DFT results

Compound; Case; Theory; log10 kf(200 °C) in s⁻¹; log10 kf(300 °C) in s⁻¹; log10 kf(400 °C) in s⁻¹; log10 of the reverse rate coefficient in s⁻¹ per surface site at 300 °C, for unit coverages of the reacting species
CH3 ligand loss (Al(Me-amd)(CH3)* → Al(Me-amd)* + CH3*) on RhAl(110) with mixed Al/Rh termination; Me-amd: N,N'-dimethylacetamidinate; harmonic transition-state theory on RPBE//rev-vdW-DF2; 8.3; 9.2; 9.8; 6.4